DFT results

the gas-phase dissociative ionization e⁻ + GaMe3(SMe2) → GaMe2(SMe2) + CH3⁺ + 2 e⁻ was studied in ωB97M-V//ωB97X-D3(BJ) (remark: not checked against measurements), where its thermochemical threshold energy at 0 K equals 13.04 eV. interstitial H in amorphous In-Ga oxide (In:Ga = 1:5) (180-atom sample no. 1, Fermi level at the conduction band minimum, against ½H2) was studied in HISS (remark: a learned potential made the glass; not checked against measurements), where its formation energy at the most stable site (charge +1) equals -0.12 eV and its formation energy at the most stable site (charge -1, counting only the hydride at -1) equals 0.12 eV. Ag on Si's site in 4H-SiC [P63mc] (on the hexagonal site of Si, net spin 3 μB at charge 0 and 2 μB at charge -1) was studied in r2SCAN + one-dimensional multiphonon theory with HSE06 coupling (remark: the spin is unsure; from an extrapolated curve; other routes probably dominate; such values missed their lab check badly, and real capture can be far faster), where its direct multiphonon capture cross-section at 300 K (electron capture at charge 0) equals 5.2e-22 cm². Within transition-state theory on HSE06-D3(BJ)//r2SCAN+rVV10, the reaction NH2* + butanal → N=C4H8* + H2O on AlN(0001) with 3/4 ML NH2 and 1/4 ML NH3 on the top-layer Al atoms (1.00 nm² cell, gas at 10 Pa) (remark: r2SCAN+rVV10 missed its lab check on sticking probabilities; a higher saddle may lie on the way; a lower path may exist; a lower, reacted state exists; other bonds change too; the polar slab has an unscreened field; with estimated vibrations) is found to have a log10 of the net rate per site in s⁻¹, ignoring competing reactions (150 °C) of -20.3, a log10 of the net rate per site in s⁻¹, ignoring competing reactions (250 °C) of -16.7, a log10 of the net rate per site in s⁻¹, ignoring competing reactions (350 °C) of -14.3 and a log10 of the net rate per site in s⁻¹, ignoring competing reactions (450 °C) of -12.5. the oxygen vacancy complexed with nitrogen in the vicinity of the interface of amorphous Al2O3 with bixbyite-type In2O3(001) (2.4 Å into the bixbyite In2O3 from interface 1) was studied in hybrid DFT (HSE06) (remark: one site in one model; shallow levels aren't counted), where its stable charge with the Fermi level at the VBM of bixbyite In2O3 equals 3 e and its stable charge with the Fermi level at the CBM of bixbyite In2O3 equals -1 e. a Pca2_1 Hf0.5Zr0.5O2 (001) slab in vacuum (6 cation layers) (polar axis c, Hf and Zr in alternate planes, 1×2 cell, with 2 × (OH⁻ added on the positive face and H⁺ added on the negative face), doped with 1 Sr for Hf and 1 O vacancy per 53 Å² cell, dopants in the outermost cation layer at the polarization's positive face) was studied in r2SCAN on r2SCAN+rVV10 geometries (remark: not checked against measurements; includes a lasting rearrangement of the host; sensitive to the arrangement of H), where its change on doping in the vacuum-level step (polarization's positive face minus polarization's negative face) equals 0.56 eV. the gas-phase dissociation InMe2(OH)⁺ → InMe2 + OH⁺ was studied in ωB97M-V//ωB97X-D3(BJ) (remark: not checked against measurements), where its dissociation energy at 0 K equals 8.30 eV. Si-O bond breaking by NH3(aq) in SiO2 modeled as a Si(OSiH3)F2-OSiH3 cluster (3 further explicit waters, etchant at 1 mol/L, associative path) was studied in ωB97M-V/SMD//B3LYP-D4 (remark: this method missed its lab check), where its electronic energy of the reactant complex relative to the separated reactants equals -30.5 kJ/mol, its electronic energy of the first transition state relative to the separated reactants (Si-N forms) equals -20.7 kJ/mol, its electronic energy of the first intermediate relative to the separated reactants (adduct) equals -64.3 kJ/mol, its electronic energy of the second transition state relative to the separated reactants (Si-O forms) equals -43.0 kJ/mol, its electronic energy of the second intermediate relative to the separated reactants (adduct) equals -71.5 kJ/mol and its electronic energy of the third transition state relative to the separated reactants (3 H transfers) equals -34.4 kJ/mol. calcium-doped ZrO2 in the polar Pca2_1 phase, Ca on 3.12% of cation sites with compensating V_O on 1.56% of O sites (clamped to the polar phase's (111) plane at -3% biaxial strain, in its own lowest orientation, one quasi-random Zr31CaO63 cell) was studied in DFT-LDA (remark: not checked against measurements), where its energy relative to the polar Pca21 film equals -0.5 meV per formula unit. Within DFT (r2SCAN), a Zn atom (bonded to 3 O; 3.97 Å from the defect) at an O vacancy (charge +2; the missing O was bonded to 1 Ga and 3 Zn; nearest metals Ga at 2.5 Å, Zn at 2.6 Å, Zn at 2.7 Å, Zn at 2.8 Å and Ga at 3.6 Å) in amorphous Ga-Zn-O with Ga:Zn = 1:1 (remark: not checked against measurements; a learned potential made the glass; includes a lasting rearrangement of the glass; without the cell's charged background, about 0.2 eV higher per unit of positive charge; with the core hole its sign may differ) is found to have an initial-state Zn 1s binding-energy shift (relative to its element's mean in the defect-free film) of 0.06 eV and an initial-state Zn 1s binding-energy shift (relative to the same atom without the defect) of -0.18 eV. Within HISS, Pb on Si's site in α-quartz SiO2 [P3221] (net spin 0 μB at charge 0 and 1 μB at charge -1) (remark: such values missed their lab check) is found to have a relaxation energy (charge 0, from the geometry of charge -1) of 1.75 eV, a Huang Rhys factor (charge 0, from the geometry of charge -1) of 81, an effective phonon energy (charge 0, along the 0/-1 configuration coordinate) of 18 meV, a relaxation energy (charge -1, from the geometry of charge 0) of 1.48 eV, a Huang Rhys factor (charge -1, from the geometry of charge 0) of 57 and an effective phonon energy (charge -1, along the 0/-1 configuration coordinate) of 21 meV. single Ga atom on freestanding pristine monolayer TiS2 in the 1T phase was studied in RPBE on r2SCAN+rVV10 geometries (remark: not checked against measurements), where its barrier to pass through the sheet from where it lands equals 3.22 eV. Within transition-state theory on optB88-vdW//r2SCAN+rVV10, the reaction CoCp(CO)2 → CoCp(CO)2* (between the inhibitors; CoCp(CO)2 = dicarbonyl(cyclopentadienyl)cobalt) at a full inhibitor layer of (dimethylamino)trimethylsilane (bound by SiMe3(NMe2) → SiC5H14N* + ½ H2; 1.9 per nm²) on bare ruthenium(0001) (1.57 nm² cell, gas at 10 Pa) (remark: not checked against measurements; from a constrained structure, not a true saddle; the inhibitors move aside, over an unknown barrier; the top may be a constrained point on the way into the layer; with estimated vibrations) is found to have a log10 of the rate constant of the reaction from the adsorbed state in s⁻¹ (250 °C) of 3.1. Within LAK with a full core hole on r2SCAN geometries, an O atom (of a hydroxyl; neighbours Zn at 2.00 Å (which has 4 O), In at 2.13 Å (6 O), In at 2.22 Å (6 O); H at 1.026 Å; 1.03 Å from the defect) at interstitial H (charge +1; as a hydroxyl; nearest metals Zn at 2.2 Å, Zn at 2.6 Å, In at 2.6 Å, In at 2.7 Å and In at 2.8 Å) in amorphous 4:2:3 indium-gallium-zinc oxide (1 eV broadening, energy scale calibrated to ZnO's measured peak) (remark: not checked against measurements; a learned potential made the glass) is found to have a peak cross-section of the O K-edge absorption (the only peak) of 1.29 Mb. heavily scandium-doped ZnO (P63mc, 6.25% of the zinc replaced, 2.6×10²¹ dopant atoms/cm³) (periodic array of neutral dopants, at the undoped r2SCAN lattice, no spin-orbit coupling) was studied in DFT (r2SCAN) (remark: not checked against measurements), where its band velocity relative to the undoped band's (corrected for the array's band folding, at the Fermi surface) equals 0.99, its spectral weight kept by the unfolded band (at the Fermi surface) equals 96 %, its share of the band on Sc (at the Fermi surface) equals 2.4 % and its share of the band on the replaced atom before doping (at the Fermi surface) equals 2.6 %. an isolated pair of neutral Ca and Te atoms (lowest electronic state found, positive if the Te end is positive) was studied in scalar-relativistic r2SCAN, where its dipole moment (0.6 Å apart) equals -2.95 D, its dipole moment (0.7 Å apart) equals -1.10 D, its dipole moment (0.8 Å apart) equals -1.88 D, its dipole moment (0.9 Å apart) equals -3.87 D, its dipole moment (1 Å apart) equals -4.24 D and its dipole moment (1.1 Å apart) equals -4.11 D. Within DFT (r2SCAN), an O atom (neighbours Ga at 1.85 Å (which has 4 O), Zn at 1.92 Å (4 O), In at 2.09 Å (4 O); 2.61 Å from the defect) at an O vacancy (charge +1; the missing O was bonded to 2 In and 2 Zn; nearest metals Zn at 1.9 Å, In at 2.2 Å, In at 2.3 Å, Zn at 2.5 Å and Zn at 3.2 Å) in melt-quenched amorphous InGaZnO4 (quench rate 270 K/ps) (remark: a learned potential made the glass; this form is never the stable one in HSE06) is found to have a net s spin on the atom (in its PAW sphere) of 0.009 electrons and a net p spin on the atom (in its PAW sphere) of 0.038 electrons. Mg single atom on a free-standing 1H-TaS2 monolayer with a single O-for-S substitution in the top S layer (where it lands from above, in a periodic sheet of 48 atoms) was studied in rev-vdW-DF2, where its work function (on the atom's side) equals 5.23 eV. Within rev-vdW-DF2//r2SCAN+rVV10, the removal of one surface atom as NO(g) on initially bare TiN(100), after replacing 2.8 N per nm² by O (0.71 nm² cell) (remark: not checked against measurements; an upper bound) is found to have a removal energy (at the easiest site found, with any ligands taken from the surface) of 9.92 eV. Within RPBE//rev-vdW-DF2, SiHCH3 dissociation into CH3 and SiH on the Si-terminated (011) surface of MnP-type RhSi (lattice axes b < a < c) is found to have an activation barrier from the adsorbed reactant of 0.91 eV. the reaction (SiCl3)2O(g) + e⁻ → SiCl3OSiCl2(g) + Cl⁻(g) (parent molecule: hexachlorodisiloxane) was studied in r2SCAN-D4//ωB97X-D3(BJ) (remark: not checked against measurements), where its thermochemical threshold energy at 0 K equals 1.11 eV. the gas-phase reaction GeCl3(NEtMe) → GeCl3 + NEtMe was studied in CCSD(T)//PBE0-D3(BJ) (remark: not checked against measurements), where its bond dissociation enthalpy at 298 K equals 314.9 kJ/mol. Within hybrid DFT (HSE06), calcium-doped HfO2 in the polar Pca2_1 phase, Ca on 9.38% of cation sites with compensating V_O on 4.69% of O sites (stress-free, one quasi-random Hf29Ca3O61 cell) (remark: not checked against measurements; the polar phase is strongly distorted; a more distorted form of the stress-free polar phase is lower) is found to have a lattice constant a of 5.211 Å, a lattice constant b of 5.076 Å and a lattice constant c of 5.114 Å. gaseous SiH(OH) (name: hydrido(hydroxo)silicon) was studied in ωB97M-V//ωB97X-D3(BJ), where its change in the cation's energy on relaxing from the neutral's geometry equals -0.33 eV and its change in the anion's energy on relaxing from the neutral's geometry equals -0.09 eV.